Calculated properties

* Si–Si bond scission by OH⁻ in water for the silicon model cluster Si(OH)3–SiH(SiH3)2, 3 further explicit waters, etchant at 1 mol/L, associative path: ωB97M-V/SMD//B3LYP-D4 (remark: this method missed its lab check) Gibbs free energy barrier at 25 °C (largest rise from the reactants or any preceding minimum) 51.0 kJ mol⁻¹, log10(k_Eyring/s⁻¹) per bond at 25 °C with 1 mol/L etchant 3.9, per-bond log_10(k_TST/L mol⁻¹ s⁻¹) at 25 °C in the dilute limit 6.8
* hydrolysis of the Ge-Ge bond in Ge(GeH3)(OH)2-GeH3 (a cluster model of germanium) in aqueous solution, 2 further explicit waters, in pure water, direct path with no adduct: LC-ωPBE-D3(BJ)/SMD//B3LYP-D4 (remark: this method missed its lab check; ωB97M-V's barriers for Ge and SiGe are far above those from measured etch rates) Gibbs free energy barrier at 25 °C (largest rise from the reactants or any preceding minimum) 162.2 kJ mol⁻¹, log₁₀(k_TST/s⁻¹) per bond (pure H₂O, 25 °C) -15.6
* aqueous Al-N scission with HCl as the etching species (AlCl2(H2O)-NHAl(OH)2(H2O) cluster for AlN), 3 further explicit waters, etchant at 1 mol/L, its parts already together, a path on which the metal first binds the new group: ωB97M-V/SMD//B3LYP-D4 (remark: this method missed its lab check; a structure keeps a stray imaginary mode; the metal has fewer neighbors than in many solids, so may react far more easily than its film; the metal may hold too few waters; ωB97M-V's barriers on metals are below measured ones; forms with a further bridge, which can be much lower, were left out) Gibbs free energy barrier at 25 °C (largest rise from the reactants or any preceding minimum) 82.1 kJ mol⁻¹, log₁₀(k_TST/s⁻¹) per bond (25 °C, [preassociated etchant] = 1 M) -1.6
* aqueous cleavage of the Si-O bond of Si(OH)3-OB(OH)3⁻ (a cluster model of borosilicate glass) by HF with HCl, 3 further explicit waters, etchant at 1 mol/L, its parts already together, associative path: ωB97M-V/C-PCM//B3LYP-D4 (remark: this method missed its lab check) Gibbs free energy barrier at 25 °C (largest rise from the reactants or any preceding minimum) 38.2 kJ mol⁻¹, log₁₀(k_TST/s⁻¹) per bond (25 °C, [preassociated etchant] = 1 M) 6.1
* the aqueous cleavage of the Si-N bond of Si(SiH3)3-NHSiH3 (a cluster model of silicon-rich nitride) by HF, 3 further explicit waters, etchant at 1 mol/L, associative path: r2SCAN-D4/SMD//B3LYP-D4 (remark: this method missed its lab check; ωB97M-V's Si-N barriers are far below those from measured etch rates) Gibbs free energy barrier at 25 °C (largest rise from the reactants or any preceding minimum) 60.7 kJ mol⁻¹, log10(k_Eyring/s⁻¹) per bond at 25 °C with 1 mol/L etchant 2.2
* aqueous oxidation of the Si-H bond in SiH3-H by H2O2 with NH3, 3 further explicit waters, etchant at 1 mol/L, its parts already together, an alternative to the lowest path found, one-step oxidation: DLPNO-CCSD(T)/CBS//B3LYP-D4 plus ωB97M-V/SMD solvation (remark: this method missed its lab check) Gibbs free energy barrier at 25 °C (largest rise from the reactants or any preceding minimum) 101.6 kJ mol⁻¹
* the aqueous cleavage of the Si-O bond of Si(OH)2-O in the ring Si(OH)2O(SiH2O) (a cluster model of strained SiO2) by two HF, 3 further explicit waters, etchant at 1 mol/L, its parts already together, associative path: ωB97M-V/SMD//B3LYP-D4 (remark: this method missed its lab check) Gibbs free energy barrier at 25 °C (largest rise from the reactants or any preceding minimum) 32.6 kJ mol⁻¹, log₁₀(k_TST/s⁻¹) per bond (25 °C, [preassociated etchant] = 1 M) 7.1
* the aqueous cleavage of the Sn-O bond of Sn(OH)3-OZn(OH)(H2O)2 (a cluster model of an oxide of In, Ga, Zn or Sn, such as IGZO or ITO) by oxalic acid, 3 further explicit waters, etchant at 1 mol/L, an alternative to the lowest path found, a path on which the metal first binds the new group: ωB97M-V/SMD//B3LYP-D4 (remark: this method missed its lab check; the metal has fewer neighbors than in many solids, so may react far more easily than its film; the metal may hold too few waters; ωB97M-V's barriers on metals are below measured ones; forms with a further bridge, which can be much lower, were left out) Gibbs free energy barrier at 25 °C (largest rise from the reactants or any preceding minimum) 47.1 kJ mol⁻¹
* aqueous cleavage of the Si-H bond of Si(OH)-H on an edge of a ten-atom cage cut from silicon and capped with H, as on a (100) face (a cluster model of silicon) by water (helped by NH3), 3 further explicit waters, etchant at 1 mol/L, an alternative to the lowest path found, associative path: ωB97M-V/C-PCM//B3LYP-D4 (remark: this method missed its lab check) Gibbs free energy barrier at 25 °C (largest rise from the reactants or any preceding minimum) 80.4 kJ mol⁻¹
* aqueous Ta-O scission with H2SO4 as the etching species (TaO(OH)2-OTaO(OH)2 cluster for Ta2O5), 3 further explicit waters, etchant at 1 mol/L, its parts already together, an alternative to the lowest path found, a path on which the metal first binds the new group: LC-ωPBE-D3(BJ)/SMD//B3LYP-D4 (remark: this method missed its lab check; the metal has fewer neighbors than in many solids, so may react far more easily than its film; the metal may hold too few waters; ωB97M-V's barriers on metals are below measured ones; forms with a further bridge, which can be much lower, were left out) Gibbs free energy barrier at 25 °C (largest rise from the reactants or any preceding minimum) 60.6 kJ mol⁻¹
* the aqueous cleavage of the Si-O bond of Si(OSiH3)3-OH (a cluster model of SiO2) by water (helped by ethylenediamine), 3 further explicit waters, etchant at 1 mol/L, an alternative to the lowest path found, associative path: ωB97M-V/C-PCM//B3LYP-D4 (remark: this method missed its lab check) Gibbs free energy barrier at 25 °C (largest rise from the reactants or any preceding minimum) 51.5 kJ mol⁻¹
* the aqueous cleavage of the Al-N bond of AlF2(H2O)-NHAl(OH)2(H2O) (a cluster model of AlN) by HCl, 3 further explicit waters, etchant at 1 mol/L, its parts already together, a path on which the metal first binds the new group: ωB97M-V/C-PCM//B3LYP-D4 (remark: this method missed its lab check; the metal has fewer neighbors than in many solids, so may react far more easily than its film; the metal may hold too few waters; ωB97M-V's barriers on metals are below measured ones; forms with a further bridge, which can be much lower, were left out) Gibbs free energy barrier at 25 °C (largest rise from the reactants or any preceding minimum) 69.1 kJ mol⁻¹, log₁₀(k_TST/s⁻¹) per bond (25 °C, [preassociated etchant] = 1 M) 0.7
* reaction of aqueous OH⁻ and N(CH3)4⁺ with Si(OSiH3)2(SiH3)-H that breaks its Si-H bond (a cluster representing the native oxide on silicon), 3 further explicit waters, etchant at 1 mol/L, its parts already together, an alternative to the lowest path found, associative path: ωB97M-V/SMD//B3LYP-D4 (remark: this method missed its lab check) Gibbs free energy barrier at 25 °C (largest rise from the reactants or any preceding minimum) 33.9 kJ mol⁻¹
* the aqueous cleavage of the Si-O bond of Si(OH)2F-OSi(OH)3 (a cluster model of SiO2) by H3PO4 with H3O⁺, 3 further explicit waters, etchant at 1 mol/L, its parts already together, associative path: ωB97M-V/C-PCM//B3LYP-D4 (remark: this method missed its lab check) Gibbs free energy barrier at 25 °C (largest rise from the reactants or any preceding minimum) 74.7 kJ mol⁻¹, log₁₀(k_TST/s⁻¹) per bond (25 °C, [preassociated etchant] = 1 M) -0.3
* the aqueous cleavage of the Si-H bond of Si(SiH3)3-H (a cluster model of silicon) by water, no further explicit waters, etchant at 1 mol/L, direct path with no adduct: ωB97M-V/SMD//B3LYP-D4 (remark: this method missed its lab check) Gibbs free energy barrier at 25 °C (largest rise from the reactants or any preceding minimum) 189.6 kJ mol⁻¹, log₁₀(k_TST/s⁻¹) per bond (pure H₂O, 25 °C) -20.4
* oxidation of the Si-H bond of Si(SiH3)(OH)2-H by H2O2 in HCl-containing aqueous solution, Si(SiH3)(OH)2-H modelling Si, 3 further explicit waters, etchant at 1 mol/L, its parts already together, multistep oxidation: r2SCAN-D4/SMD//B3LYP-D4 (remark: this method missed its lab check) Gibbs free energy barrier at 25 °C (largest rise from the reactants or any preceding minimum) 63.2 kJ mol⁻¹, log₁₀(k_TST/s⁻¹) per bond (25 °C, [preassociated etchant] = 1 M) 1.7
* Ge(SiH3)3-H cluster modelling SiGe, with its Ge-H bond oxidized by H2O2 + F⁻ in aqueous solution, 3 further explicit waters, etchant at 1 mol/L, its parts already together, one-step oxidation: LC-ωPBE-D3(BJ)/SMD//B3LYP-D4 (remark: this method missed its lab check; B3LYP-D4 and ωB97M-V disagree, so the saddle may be misplaced; ωB97M-V's barriers for Ge and SiGe are far above those from measured etch rates) Gibbs free energy barrier at 25 °C (largest rise from the reactants or any preceding minimum) 181.2 kJ mol⁻¹, log₁₀(k_TST/s⁻¹) per bond (25 °C, [preassociated etchant] = 1 M) -18.9
* F⁻-induced Si–N bond scission in SiF3-NHSi(OH)3 (a cluster representing silicon nitride) in water, 3 further explicit waters, etchant at 1 mol/L, an alternative to the lowest path found, associative path: PBE0-D3(BJ)/SMD//B3LYP-D4 (remark: this method missed its lab check; ωB97M-V's Si-N barriers are far below those from measured etch rates) Gibbs free energy barrier at 25 °C (largest rise from the reactants or any preceding minimum) 62.0 kJ mol⁻¹
* the aqueous cleavage of the Si-O bond of Si(OSiH3)F2-OSiH3 (a cluster model of SiO2) by F⁻, 2 further explicit waters, etchant at 1 mol/L, associative path: DLPNO-CCSD(T)/CBS//B3LYP-D4 plus ωB97M-V/SMD solvation (remark: this method missed its lab check) Gibbs free energy barrier at 25 °C (largest rise from the reactants or any preceding minimum) 76.9 kJ mol⁻¹, log10(k_Eyring/s⁻¹) per bond at 25 °C with 1 mol/L etchant -0.7
* aqueous oxidation of the Si-Si bond of Si(NH2)3-SiH3 (a cluster model of silicon-rich nitride) by peracetic acid, 3 further explicit waters, etchant at 1 mol/L, multistep oxidation: ωB97M-V/C-PCM//B3LYP-D4 (remark: this method missed its lab check) Gibbs free energy barrier at 25 °C (largest rise from the reactants or any preceding minimum) 46.2 kJ mol⁻¹, log10(k_Eyring/s⁻¹) per bond at 25 °C with 1 mol/L etchant 4.7
* the aqueous oxidation of the Ge-Se bond of GeH2(OH)-SeGeH3 (a cluster model of GeSe) by H2O2, 3 further explicit waters, etchant at 1 mol/L, a second alternative to the lowest path found, multistep oxidation: r2SCAN-D4/SMD//B3LYP-D4 (remark: this method missed its lab check) Gibbs free energy barrier at 25 °C (largest rise from the reactants or any preceding minimum) 82.6 kJ mol⁻¹
* Ti–N bond cleavage in Ti(OH)3-NHTi(OH)3 (a cluster model of an oxidized titanium nitride surface) by H2SO4 in aqueous solution, 3 further explicit waters, etchant at 1 mol/L, its parts already together, a path on which the metal first binds the new group: ωB97M-V/C-PCM//B3LYP-D4 (remark: this method missed its lab check; the metal has fewer neighbors than in many solids, so may react far more easily than its film; the metal may hold too few waters; ωB97M-V's barriers on metals are below measured ones; forms with a further bridge, which can be much lower, were left out) Gibbs free energy barrier at 25 °C (largest rise from the reactants or any preceding minimum) 28.9 kJ mol⁻¹, log₁₀(k_TST/s⁻¹) per bond (25 °C, [preassociated etchant] = 1 M) 7.7
* hydrolysis of the Ge-Ge bond in GeH2(GeH3)-GeH3 (a cluster model of germanium) in aqueous solution, 6 further explicit waters, in pure water, an alternative to the lowest path found, direct path with no adduct: LC-ωPBE-D3(BJ)/SMD//B3LYP-D4 (remark: this method missed its lab check; ωB97M-V's barriers for Ge and SiGe are far above those from measured etch rates) Gibbs free energy barrier at 25 °C (largest rise from the reactants or any preceding minimum) 176.3 kJ mol⁻¹
* oxidation of the Si-Si bond in the silicon cluster model SiH(SiH3)F-SiH3 by aqueous H2O2/HF, 3 further explicit waters, etchant at 1 mol/L, its parts already together, multistep oxidation: r2SCAN-D4/SMD//B3LYP-D4 (remark: this method missed its lab check) Gibbs free energy barrier at 25 °C (largest rise from the reactants or any preceding minimum) 46.2 kJ mol⁻¹, log₁₀(k_TST/s⁻¹) per bond (25 °C, [preassociated etchant] = 1 M) 4.7
* aqueous Si-O scission with HF as the etching species (Si(OH)3-OSi(OH)3 cluster for SiO2), 2 further explicit waters, etchant at 1 mol/L, associative path: ωB97M-V/SMD//B3LYP-D4 (remark: this method missed its lab check) Gibbs free energy barrier at 25 °C (largest rise from the reactants or any preceding minimum) 57.1 kJ mol⁻¹, log10(k_Eyring/s⁻¹) per bond at 25 °C with 1 mol/L etchant 2.8, per-bond log_10(k_TST/L mol⁻¹ s⁻¹) at 25 °C in the dilute limit 2.8
* aqueous cleavage of the Ti-N bond of Ti(OH)3-NHTi(OH)3 (a cluster model of the oxidised surface of a nitride of Ti) by oxalic acid, 3 further explicit waters, etchant at 1 mol/L, a path on which the metal first binds the new group: LC-ωPBE-D3(BJ)/SMD//B3LYP-D4 (remark: this method missed its lab check; the metal has fewer neighbors than in many solids, so may react far more easily than its film; the metal may hold too few waters; ωB97M-V's barriers on metals are below measured ones; forms with a further bridge, which can be much lower, were left out) Gibbs free energy barrier at 25 °C (largest rise from the reactants or any preceding minimum) 34.5 kJ mol⁻¹, log10(k_Eyring/s⁻¹) per bond at 25 °C with 1 mol/L etchant 6.8
* wet-etch step in which aqueous OH⁻ with N(CH3)4⁺ cleaves the Ge-Ge bond of GeH(GeH3)2-GeH3 (cluster model of Ge), 3 further explicit waters, etchant at 1 mol/L, its parts already together, direct path with no adduct: r2SCAN-D4/SMD//B3LYP-D4 (remark: this method missed its lab check; ωB97M-V's barriers for Ge and SiGe are far above those from measured etch rates) Gibbs free energy barrier at 25 °C (largest rise from the reactants or any preceding minimum) 96.0 kJ mol⁻¹, log₁₀(k_TST/s⁻¹) per bond (25 °C, [preassociated etchant] = 1 M) -4.0
* aqueous Al-O scission with HCl as the etching species (Al(OH)F(H2O)-OAl(OH)2(H2O) cluster for Al2O3), 3 further explicit waters, etchant at 1 mol/L, its parts already together, a path on which the metal first binds the new group: ωB97M-V/SMD//B3LYP-D4 (remark: this method missed its lab check; the metal has fewer neighbors than in many solids, so may react far more easily than its film; the metal may hold too few waters; ωB97M-V's barriers on metals are below measured ones; forms with a further bridge, which can be much lower, were left out) Gibbs free energy barrier at 25 °C (largest rise from the reactants or any preceding minimum) 63.0 kJ mol⁻¹, log₁₀(k_TST/s⁻¹) per bond (25 °C, [preassociated etchant] = 1 M) 1.8
* the aqueous cleavage of the Si-O bond of Si(CH=CH2)(CH3)2-OSiH3 (a cluster model of a silylated oxide or low-k film) by HF2⁻, 3 further explicit waters, etchant at 1 mol/L, an alternative to the lowest path found, direct path with no adduct: ωB97M-V/C-PCM//B3LYP-D4 (remark: this method missed its lab check) Gibbs free energy barrier at 25 °C (largest rise from the reactants or any preceding minimum) 94.6 kJ mol⁻¹
* hydrolytic cleavage of the titanium–oxygen bond of the TiO2 model compound Ti(OH)3-OTi(OH)3 by H2O in an aqueous medium, 4 further explicit waters, in pure water, hydrolysis: PBE0-D3(BJ)/SMD//B3LYP-D4 (remark: this method missed its lab check; the metal has fewer neighbors than in many solids, so may react far more easily than its film; the metal may hold too few waters; ωB97M-V's barriers on metals are below measured ones; forms with a further bridge, which can be much lower, were left out) Gibbs free energy barrier at 25 °C (largest rise from the reactants or any preceding minimum) 56.7 kJ mol⁻¹, log₁₀(k_TST/s⁻¹) per bond (pure H₂O, 25 °C) 2.9
* the aqueous cleavage of the Ge-Si bond of GeH2(SiH3)-SiH3 (a cluster model of SiGe) by HF2⁻, 4 further explicit waters, etchant at 1 mol/L, direct path with no adduct: PBE0-D3(BJ)/SMD//B3LYP-D4 (remark: this method missed its lab check; ωB97M-V's barriers for Ge and SiGe are far above those from measured etch rates) Gibbs free energy barrier at 25 °C (largest rise from the reactants or any preceding minimum) 157.2 kJ mol⁻¹, log10(k_Eyring/s⁻¹) per bond at 25 °C with 1 mol/L etchant -14.7
* the aqueous cleavage of the Si-H bond of SiH(SiH3)2-H (a cluster model of silicon) by water, 6 further explicit waters, in pure water, associative path: r2SCAN-D4/SMD//B3LYP-D4 (remark: this method missed its lab check) Gibbs free energy barrier at 25 °C (largest rise from the reactants or any preceding minimum) 94.5 kJ mol⁻¹, log₁₀(k_TST/s⁻¹) per bond (pure H₂O, 25 °C) -3.8